Q: What does rev-vdW-DF2 give for CdAs₂Cl₂ (R3̄m)?
A: The ΔEf is -0.71 eV per atom.

Task: estimate the r2SCAN+rVV10 result for Sc₃TiRh₄AsTe₃ (I222).
Answer: ΔEf -1.11 eV per atom

Task: estimate the r²SCAN result for KBe2Bi2 (I4/mmm).
Answer: mass density 6.18 g cm⁻³, energy relative to competing phases 180 meV atom⁻¹, atomization energy per atom 2.63 eV per atom and density of states at the Fermi level 0.16 per eV per atom

Task: estimate the phonons at Γ and the response to a field (r2SCAN+rVV10) result for Hg2CdZnS4 (I-42m) (temperature: 600, bands: hse06, carriers: holes, doping: 19).
Answer: static permittivity entered in the AMSET transport calculation 14.9 and effective polar-mode energy Epo 21 meV

Q: What does HSE06 give for W2Be2C3 (P63/mmc)?
A: The magnetization M is 0.00 μ_B/atom.

Q: What does the Bethe-Salpeter equation (on r2SCAN's bands) give for zircon-type neodymium phosphate?
A: The Eb^BSE (lowest singlet exciton) is 1.147 eV, the energy offset ΔE of the lowest optically bright exciton from the lowest singlet state is 180 meV, the splitting between the lowest singlet and the first non-dark singlet is 180 meV, the total oscillator strength of the lowest bright exciton is 4.91 per nm³, the polarization-maximized oscillator strength of the lowest bright excitonic transition is 7.4 per nm³ and the energy of the lowest singlet exciton relative to the lowest triplet is 135.3 meV.

Q: What does r2SCAN+U give for Na₃AgCu₄O₈ (C2/m)?
A: The calculated Eg is 0.19 eV.

Task: estimate the r2SCAN+rVV10 result for RbBaHgAs (F4̄3m).
Answer: ΔEf -0.74 eV per atom

Q: What does r²SCAN give for In₄Sn₃ (R3̄m)?
A: The mass density is 7.21 g cm⁻³, the atomization energy per atom is 2.65 eV per atom and the density of states at the Fermi level is 0.48 per eV per atom.

Task: estimate the HSE06 result for BaEuF₄ (P2₁/m).
Answer: calculated minimum vertical gap between the valence and conduction bands 3.43 eV

Task: estimate the r2SCAN+U result for Mg₆CoO₈ (Fm3̄m).
Answer: shear modulus 114 GPa and Young's modulus (Y) 274 GPa

Task: estimate the r²SCAN result for GaRuO₄ (Cmmm).
Answer: mean atomic volume 10.4 Å³/atom